Q: What does r2SCAN meta-GGA give for tetragonal Fe5Rh4Pd [#123]?
A: The site-resolved magnetic moment (Pd) is 0.32 Bohr magnetons.

Q: What does r2SCAN meta-GGA give for Ni3Pd3Se8 [R-3m]?
A: The site-resolved magnetic moment (Pd) is 0.05 Bohr magnetons.

Q: What does r2SCAN+U give for CeB2O4Cl [P-1]?
A: The site-resolved magnetic moment (Ce) is 0.95 Bohr magnetons.

Q: What does r2SCAN+rVV10 give for trigonal CaAgPuCl6 [#163]?
A: The site-resolved magnetic moment (Pu) is 4.71 Bohr magnetons.

Q: What does r2SCAN+U give for triclinic Li2AgNiF6 [#1]?
A: The site-resolved magnetic moment (Ag) is -0.56 Bohr magnetons and the site-resolved magnetic moment (Ni) is 1.71 Bohr magnetons.

Q: What does r2SCAN meta-GGA give for Ca2RuNbO6 [P21/m]?
A: The site-resolved magnetic moment (Ru) is 0.62 Bohr magnetons.

Q: What does r2SCAN meta-GGA give for tetragonal FeRhPt2 [#139]?
A: The site-resolved magnetic moment (Fe) is 3.44 Bohr magnetons, the site-resolved magnetic moment (Rh) is 0.99 Bohr magnetons and the site-resolved magnetic moment (Pt) is 0.44 Bohr magnetons.

Task: estimate the r2SCAN meta-GGA result for rhombohedral Ba2Be2PuO6 [#166].
Answer: site-resolved magnetic moment (Pu) 3.54 Bohr magnetons

Q: What does r2SCAN+U give for Ni2Fe3W(PO4)6 [R3]?
A: The site-resolved magnetic moment (W) is 0.44 Bohr magnetons.

Task: estimate the r2SCAN+U result for monoclinic CsVP2O7 [#14].
Answer: site-resolved magnetic moment (V) 1.55 Bohr magnetons

Task: estimate the r2SCAN+rVV10 result for monoclinic C30H18F12N6P2RhS6 [#12].
Answer: site-resolved magnetic moment (Rh) 0.58 Bohr magnetons

Task: estimate the r2SCAN meta-GGA result for tetragonal FeRh4CuGa2 [#123].
Answer: site-resolved magnetic moment (Fe) 3.42 Bohr magnetons and site-resolved magnetic moment (Rh) 0.40 Bohr magnetons

Q: What does r2SCAN meta-GGA give for hexagonal V4WS8 [#194]?
A: The site-resolved magnetic moment (W) is 0.97 Bohr magnetons.

Q: What does r2SCAN meta-GGA give for tetragonal Fe4Rh4Pt5 [#87]?
A: The site-resolved magnetic moment (Fe) is 3.42 Bohr magnetons and the site-resolved magnetic moment (Rh) is 0.78 Bohr magnetons.

Q: What does r2SCAN meta-GGA give for monoclinic Fe2Al9 [#14]?
A: The site-resolved magnetic moment (Fe) is 0.44 Bohr magnetons.

Q: What does r2SCAN meta-GGA give for hexagonal Na5Pu3O12 [#189]?
A: The site-resolved magnetic moment (Pu) is 1.64 Bohr magnetons.